TaMoSe4 [Pm, no. 6], 2D slab, 1L | optPBE-vdW (remark: doubtful: it includes the strain energy of another functional's geometry) | E_f -0.63 eV/atom
BeTlCl3 [C2/m] | vdW-DF2 (remark: doubtful: it includes the strain energy of another functional's geometry) | E_f -1.57 eV/atom